Simulation summary

According to PBEsol, CuAu-I GaAlAs2 ((110) in-plane biaxial strain of +1.2%) has an out-of-plane strain normal to (110) of -1.184 %.
At the PBEsol level, rutile-type osmium dioxide ((110) in-plane biaxial strain of -1.5%) shows an out-of-plane strain normal to (110) of 0.775 %.
At the PBEsol level, Al1 Ga1 P2 [P-4m2] ((110) in-plane biaxial strain of +3.6%) (remark: doubtful) shows an out-of-plane strain normal to (110) of -3.616 %.
At the PBEsol level, Ga1 In1 N2 [P-4m2] ((110) in-plane biaxial strain of -2%) shows an out-of-plane strain normal to (110) of 2.377 %.
At the r2SCAN level, β-cristobalite silica [I-42d] ((110) in-plane biaxial strain of -1.5%) shows an out-of-plane strain normal to (110) of 0.195 %.